Calculated properties

Calculations on Mo2CaO4 [I41/amd] with LDA+U yield a largest local spin magnetic moment μ_spin of 2.407 μB.